| Formula | Space group | System | Functional | Remark | Result |
|---|---|---|---|---|---|
| YMnPt₆ | P4/mmm | - | HSE06 | - | density of states within about 0.4 eV of the Fermi level 0.495 states/eV per atom; spin polarisation near the Fermi level -2.46 %; largest spin moment on one atom 4.402 μB |
| Ta₄Nb₄CN₃ | P3m1 | neutral vacant N site (Va_N) (site 1 of 3), 48-atom simulation cell | PBEsol | - | density of states within about 0.4 eV of the Fermi level 0.470 states/eV per atom |
| MoIr₃ | P6₃/mmc | substitutional Nb on the Mo site (Nb_Mo), doped with 16.7% niobium | MS0 | - | density of states within about 0.4 eV of the Fermi level 0.518 states/eV per atom |
| delta-Pd2Al3 | P-3m1 | Ga substituting for Pd, 1 in 12 | PBEsol | - | density of states within about 0.4 eV of the Fermi level 0.221 states/eV per atom |
| WSi | P4/nmm | substitutional Bi on the Si site (Bi_Si), 1-in-16 replacement | vdW-DF-C09 | - | density of states within about 0.4 eV of the Fermi level 0.300 states/eV per atom |
| Hf₃TiN₄ | P4/mmm | neutral vacant Hf site (Va_Hf) (site 2 of 2), 32-atom simulation cell | HSE06 | - | density of states within about 0.4 eV of the Fermi level 0.282 states/eV per atom |
| Sc₂AgGa | P4/mmm | substitutional Zn on the Ga site (Zn_Ga), 1-in-8 replacement | HISS | - | density of states within about 0.4 eV of the Fermi level 0.453 states/eV per atom |
| Zr₅RuSb₃ | P6₃/mcm | neutral vacant Sb site (Va_Sb), 36-atom simulation cell | r²SCAN+SOC | - | density of states within about 0.4 eV of the Fermi level 0.727 states/eV per atom |
| ScCoH₃ | Cmcm | neutral vacant Sc site (Va_Sc), 40-atom simulation cell | r2SCAN | doubtful: the average over energy may be far from the value at the Fermi level itself, and can even change the other way | density of states within about 0.4 eV of the Fermi level 0.208 states/eV per atom |
| Ag₄Al₃ | P1 | neutral vacant Ag site (Va_Ag) (site 4 of 4), 28-atom simulation cell | r2SCAN | - | density of states within about 0.4 eV of the Fermi level 0.298 states/eV per atom |
| AgGa2Al5 | C2/m | - | PBEsol | - | density of states within about 0.4 eV of the Fermi level 0.354 states/eV per atom |
| Ta₂NbB₆ | P3̄1m | - | PBEsol | - | density of states within about 0.4 eV of the Fermi level 0.315 states/eV per atom |
| ScPt₆In | P4/mmm | substitutional Cd on the In site (Cd_In), 1-in-4 replacement | MS-PBEl | - | density of states within about 0.4 eV of the Fermi level 0.614 states/eV per atom |
| FeCoHfSi₂ | I4̄m2 | neutral vacant Fe site (Va_Fe), 25-atom simulation cell | N12 | - | density of states within about 0.4 eV of the Fermi level 0.582 states/eV per atom |
| NaZr₂TiF₁₁ | C2/m | substitutional S on the F site (S_F) (site 1 of 5), 1-in-22 replacement | PBEsol | - | density of states within about 0.4 eV of the Fermi level 0.228 states/eV per atom; spin polarisation near the Fermi level 97.19 %; net spin moment of the cell 3 μB; largest spin moment on one atom 1.080 μB |
| La₂Cu₄AlSn₃ | C222 | substitutional Zn on the Sn site (Zn_Sn) (4-fold site), 1-in-9 replacement | PBEsol | - | density of states within about 0.4 eV of the Fermi level 0.421 states/eV per atom |